Calculated properties

Calculations on ordered NiGe0.5Si0.5 (#11) (+1% biaxial strain parallel to (001)) with PBEsol yield a mean atomic volume of 12.6 Å³ per atom.
Calculations on gamma-tin difluoride (+2% biaxial strain parallel to (001), zero out-of-plane strain) with LDA yield a calculated energy gap of 3.05 eV.